r2SCAN+rVV10 predicts that the cesium magnesium manganese bromide Cs<sub>2</sub>MgMnBr<sub>6</sub> (Fm-3m) has a formation energy of -1.74 eV/atom.